- Au2InSb (P21/m): DFT-PBEsol (remark: doubtful: it includes the strain energy of another functional's geometry) energy of formation -0.02 eV per atom
- TiHfSi$_4$ (F222): DFT-PBE (remark: doubtful: it includes the strain energy of another functional's geometry) energy of formation -0.50 eV per atom
- Sr3Re2FeO9 (P63mc): DFT-r2SCAN net moment 0.27 μB per atom
- NiAg (P$\bar{6}$m2): DFT-PBE (remark: doubtful) net moment 0.10 μB per atom
- InAgO (P$\bar{4}$2m): DFT-r2SCAN energy of formation -0.30 eV per atom
- TaNbC$_2$ (P4/mmm), +1.5% [110] uniaxial strain: DFT-PBEsol density of states within about 0.2 eV of the Fermi level 0.333 states/eV per atom, mean Fermi velocity 8.613 10⁵ m/s, energy relative to the unstrained cell 4.210 meV/atom, uniaxial stress, positive in tension 8.692 GPa
- Al4WC5 (R-3m), on the lattice of Zr4WC5: DFT-PBEsol calculated band gap 0.00 eV
- WC$_2$ (P6$_2$22): rev-vdW-DF2 (remark: doubtful) density of states at the Fermi level 0.324 states/eV per atom
- MoNbS$_4$ (P$\bar{6}$m2), (0001) biaxial strain, ε = -1.2%: PBE+D3(BJ) density of states within about 0.2 eV of the Fermi level 0.418 states/eV per atom, energy relative to the unstrained cell 4.297 meV/atom, mean in-plane stress, positive in tension -3.251 GPa
- TiVCN (P3m1): DFT-PBE density of states within about 0.2 eV of the Fermi level 0.749 states/eV per atom, mean Fermi velocity 2.180 10⁵ m/s, spin polarisation near the Fermi level 17.96 %, largest spin moment on one atom 0.369 μB
- MgZn$_3$O$_4$ (I$\bar{4}$2m): DFT-PBEsol lowest optical phonon at the zone centre (negative if imaginary) 135.2 cm⁻¹
- Ga$_3$Al (P$\bar{6}$m2): DFT-PBE volume 18.4 Å³ per atom
- Fe$_3$CoPt$_2$ (P3m1): WC net moment 1.72 μB per atom
- In$_5$GaPBi$_5$ (Pmm2): PBE+D3 energy of formation 0.02 eV per atom
- In3ScO6 (R3), on the lattice of In3GaO6: DFT-HSE06 calculated smallest direct gap 4.113 eV
- InB$_4$Sb$_5$ (R3m): PET-OMat-S (machine-learned potential) (remark: doubtful: it includes the strain energy of another functional's geometry) energy of formation 0.39 eV per atom